Simulation summary

3R-WS2 (R3m) was studied in DFT-r2SCAN, where its calculated electronic band gap equals 1.16 eV. In the lab, it shows an optical gap of 2.07 eV (3R). Within HSE03, the (110) surface of UAu2Al2 (Cmme) (4.3 Å film) (remark: not the ground state) is found to have a calculated electronic band gap of 0.00 eV.